First-principles data

According to r²SCAN, the zirconium copper telluride Zr6CuTe2 (space group P-62m) has a high-energy cut-off of the phonon spectrum of 32 meV. According to r²SCAN, TbNiAl intermetallic (space group P-62m) has a high-energy cut-off of the phonon spectrum of 40 meV. According to r²SCAN, ScAg3 intermetallic (space group Pmmn) has a high-energy cut-off of the phonon spectrum of 26 meV. At the r²SCAN level, MgTaRuRh intermetallic (space group F-43m) shows a high-energy cut-off of the phonon spectrum of 43 meV. According to r²SCAN, La2IrPt3Al4 intermetallic (space group P-4m2) has a high-energy cut-off of the phonon spectrum of 45 meV. At the PBEsol+SOC level, the barium lanthanum telluride BaLa2Te3 (space group P-3m1) shows a high-energy cut-off of the phonon spectrum of 19 meV. At the PBEsol on HSE06 bands level, electrons in chalcopyrite AgInS2 (space group I-42d) shows a high-energy cut-off of the phonon spectrum of 43 meV. At the r²SCAN level, the zirconium ruthenium antimonide ZrRuSb (space group F-43m) shows a high-energy cut-off of the phonon spectrum of 26 meV. According to PBEsol+SOC, half-Heusler MgNiSb (space group F-43m) has a high-energy cut-off of the phonon spectrum of 34 meV. According to r²SCAN, TmH2 (space group Fm-3m) has a high-energy cut-off of the phonon spectrum of 150 meV. At the r²SCAN level, the neodymium rhodium phosphide NdRh2P2 (space group P4/nmm) shows a high-energy cut-off of the phonon spectrum of 50 meV. According to r²SCAN, AlB2-type VB2 has a high-energy cut-off of the phonon spectrum of 120 meV.